{"compound": "SrMnO(BO3)", "space_group": "Pnma", "system": "(101) surface, ending in O (out of SrO3) over B, SrO2 (out of SrO3) and Sr, from the bulk band edges", "method": "r²SCAN+U", "CBM depth below vacuum [eV]": 2.47}
{"compound": "Cd2SnGeP4(1 0 1)", "space_group": "I-4", "system": "a half-occupied layer of P termination above Cd, P and Sn, from the bulk band edges", "method": "HSE06 hybrid DFT", "CBM depth below vacuum [eV]": 3.64}
{"compound": "BaAl4Se7(0 1 0)", "space_group": "Pc", "system": "Se (out of 3 Se) termination above Se, from the bulk band edges", "method": "r²SCAN+rVV10", "CBM depth below vacuum [eV]": 3.49}
{"compound": "potassium monofluorophosphate (K2PO3F)", "space_group": "Pnma", "system": "(1 0 0) face, K termination above F, from the bulk band edges", "method": "r2SCAN meta-GGA", "CBM depth below vacuum [eV]": -0.54}